- monoclinic Mn2Na3NpSe6 (C2/m): DFT-r2SCAN nearest-neighbour bond length d(Mn–Se) 2.64 Å, nearest-neighbour bond length d(Np–Se) 2.80 Å, nearest-neighbour bond length d(Na–Se) 2.93 Å
- monoclinic Cl6In2NpTl (C2/m): r²SCAN+rVV10 nearest-neighbour bond length d(Np–Cl) 2.72 Å, nearest-neighbour bond length d(In–Cl) 3.09 Å, nearest-neighbour bond length d(Tl–Cl) 3.11 Å
- hexagonal AlCuDy (P-62m): DFT-r2SCAN nearest-neighbour bond length d(Cu–Al) 2.58 Å, nearest-neighbour bond length d(Dy–Cu) 2.90 Å
- rhombohedral AlCs3F6 (R-3): DFT-r2SCAN nearest-neighbour bond length d(Al–F) 1.82 Å, nearest-neighbour bond length d(Cs–F) 2.83 Å
- CaPtZn11 (C2/m): DFT-r2SCAN shortest Zn–Zn distance 2.55 Å, nearest-neighbour bond length d(Pt–Zn) 2.57 Å, nearest-neighbour bond length d(Ca–Zn) 3.14 Å
- monoclinic BrCl2Cr (C2/m): r²SCAN+U+rVV10 nearest-neighbour bond length d(Cr–Cl) 2.35 Å, nearest-neighbour bond length d(Cr–Br) 2.50 Å
- orthorhombic Ca2F6Pd (Cmce): DFT-r2SCAN nearest-neighbour bond length d(Pd–F) 1.99 Å, nearest-neighbour bond length d(Ca–F) 2.31 Å
- tetragonal C8H4CuN4NiS4 (P42/mmc): r²SCAN+rVV10 nearest-neighbour bond length d(C–H) 1.08 Å, nearest-neighbour bond length d(C–N) 1.34 Å, nearest-neighbour bond length d(C–S) 1.71 Å, nearest-neighbour bond length d(Cu–N) 2.02 Å, nearest-neighbour bond length d(Ni–S) 2.15 Å
- tetragonal ordered K0.5Na0.5TlBr4 (I-4): r²SCAN+rVV10 nearest-neighbour bond length d(Tl–Br) 2.61 Å, nearest-neighbour bond length d(Na–Br) 3.09 Å, nearest-neighbour bond length d(K–Br) 3.22 Å
- tetragonal Ge2PtSc2 (P4/mbm): DFT-r2SCAN nearest-neighbour bond length d(Pt–Ge) 2.51 Å, nearest-neighbour bond length d(Sc–Ge) 2.74 Å
- trigonal CGe6Ta10 (P-31m): DFT-r2SCAN nearest-neighbour bond length d(Ta–C) 2.24 Å, shortest Ta–Ta distance 2.64 Å, nearest-neighbour bond length d(Ta–Ge) 2.65 Å
- monoclinic CuScSe3Sn (P21/m): DFT-r2SCAN nearest-neighbour bond length d(Cu–Se) 2.46 Å, nearest-neighbour bond length d(Sc–Se) 2.68 Å, nearest-neighbour bond length d(Sn–Se) 3.02 Å